* Mg2TaIn (space group P4/mmm): SOGGA11 bulk modulus B0 71 GPa
* CsGaCl3 (space group P-1): DFT (PBEsol) (remark: doubtful) lattice parameter a 6.190 Å, average Cl nearest-neighbor distance 2.243 Å